Relaxed structures from a DFT study of the recoil ejection of N from the surface of initially bare Mo(110), then modified (added N: 14.3 per nm²)

They can include metastable forms, forms that only their symmetry keeps from distorting, and reference structures, such as a clean host or a free molecule. Many lattices were held, and may come from another functional. Learned potentials proposed many of the starting structures, and made any amorphous part.

A slab (60 Mo and 12 N atoms), relaxed in r2SCAN with the first 24 atoms held:
72
Lattice="10.4275 0 0 -3.7918 8.0437 0 0 0 25.8" pbc="T T F"
Mo 1.422 0.67 2
Mo 6.636 0.67 2
Mo -0.948 2.011 2
Mo 4.266 2.011 2
Mo 1.896 3.352 2
Mo 7.11 3.352 2
Mo -0.474 4.692 2
Mo 4.74 4.692 2
Mo -2.844 6.033 2
Mo 2.37 6.033 2
Mo 0 7.373 2
Mo 5.214 7.373 2
Mo 0 0 4.223
Mo 5.214 0 4.223
Mo 2.844 1.341 4.223
Mo 8.058 1.341 4.223
Mo 0.474 2.681 4.223
Mo 5.688 2.681 4.223
Mo -1.896 4.022 4.223
Mo 3.318 4.022 4.223
Mo 0.948 5.363 4.223
Mo 6.162 5.363 4.223
Mo -1.422 6.703 4.223
Mo 3.792 6.703 4.223
Mo 9.47 2.025 6.44
Mo 1.89 3.342 6.442
Mo 7.12 3.362 6.413
Mo 4.717 4.665 6.408
Mo -2.84 6.03 6.411
Mo 5.206 7.438 6.403
Mo 1.435 0.658 6.459
Mo 6.621 0.683 6.468
Mo 4.27 1.992 6.49
Mo -0.464 4.697 6.458
Mo 2.384 6.03 6.466
Mo 0.013 7.348 6.461
Mo 6.116 5.492 8.427
Mo 8.04 1.323 8.617
Mo 0.447 2.691 8.614
Mo 3.882 6.642 8.647
Mo 2.813 1.299 8.702
Mo 5.691 2.729 8.742
Mo 3.341 3.99 8.676
Mo -1.397 6.64 8.658
Mo 1.491 8.009 8.71
Mo 0.03 0.031 8.755
Mo 8.51 3.961 8.807
Mo 0.965 5.288 8.775
N 6.722 4.319 9.963
N 2.71 1.206 10.824
Mo 7.525 6.102 10.812
N 4.123 6.559 10.789
Mo -0.363 7.334 10.847
Mo 7.311 0.314 10.909
Mo -0.826 1.819 10.869
Mo 4.652 1.837 10.893
Mo 4.682 4.653 10.925
N -3.709 7.952 10.916
Mo 2.056 3.141 10.997
Mo 2.095 5.976 11.05
N 1.581 8.022 10.977
Mo -0.359 4.447 11.093
Mo 7.367 3.324 11.56
N 2.987 4.477 12.031
N 5.459 3.096 12.081
Mo 1.329 0.705 12.241
N 8.012 1.556 12.166
N 0.496 2.615 12.154
N 0.493 5.942 12.332
N -2.155 4.746 12.469
Mo -1.26 6.338 13.091
N -2.041 7.882 13.859
